Task: estimate the r2SCAN meta-GGA result for Y migration by the vacancy mechanism in MoN in Pnma (on Mo's site, paired with a vacancy of Mo, axes b < c < a) (remark: this method missed its lab check; the perfect host can distort, which makes this less sure; a structure wasn't relaxed in its final electronic state).
Answer: activation energy of diffusion at a fixed vacancy concentration 2.38 eV

Q: What does optB86b-vdW on r2SCAN geometries give for vacancy-mediated Be diffusion in tetragonal TiAlN2 in I41/amd (ordered compound, not a random alloy, X_N–V_N pair (X = migrating atom)) (remark: the same calculation in r2SCAN missed its lab check)?
A: The activation energy of diffusion at a fixed vacancy concentration is 1.64 eV.

Q: What does PBEsol on r2SCAN geometries give for Rh migration by the vacancy mechanism in RuTi in Pm-3m (on Ru's site, paired with a vacancy of Ru) (remark: the same calculation in r2SCAN missed its lab check; an upper bound)?
A: The activation energy of diffusion at a fixed vacancy concentration is 4.11 eV.

Task: estimate the optB86b-vdW on r2SCAN geometries result for Mg migration by the vacancy mechanism in AuAl2 in Fm-3m (on Al's site, paired with a vacancy of Al) (remark: the same calculation in r2SCAN missed its lab check).
Answer: activation energy of diffusion at a fixed vacancy concentration 0.90 eV

Q: What does PBEsol on r2SCAN geometries give for vacancy-mediated Cu diffusion in hexagonal niobium disilicide in P6222 (substitutional on the Si site, paired with V_Si) (remark: the same calculation in r2SCAN missed its lab check)?
A: The activation energy of diffusion at a fixed vacancy concentration is 0.92 eV.

Q: What does optB86b-vdW on r2SCAN geometries give for vacancy-mediated Ge diffusion in cubic ruthenium monosilicide in Pm-3m (substitutional on the Ru site, paired with V_Ru) (remark: the same calculation in r2SCAN missed its lab check; may not be converged with the cell's size; an upper bound)?
A: The activation energy of diffusion at a fixed vacancy concentration is 2.58 eV.

Task: estimate the RPBE on r2SCAN geometries result for vacancy-mediated Fe diffusion in hexagonal hafnium diboride in P6/mmm (substitutional on the Hf site, paired with V_Hf) (remark: the same calculation in r2SCAN missed its lab check; may not be converged with the cell's size; an upper bound).
Answer: activation energy of diffusion at a fixed vacancy concentration 4.83 eV

Task: estimate the RPBE on r2SCAN geometries result for vacancy-mediated Sb diffusion in hexagonal tantalum nitride in P-6m2 (substitutional on the Ta site, paired with V_Ta) (remark: the same calculation in r2SCAN missed its lab check).
Answer: activation energy of diffusion at a fixed vacancy concentration 3.08 eV